Simulation summary

According to r2SCAN meta-GGA, the (100) facet of GeSi3 (P-4m2) (top layer a half-occupied layer of Si, then GeSi, from the bulk band edges) has an IP of 5.24 eV.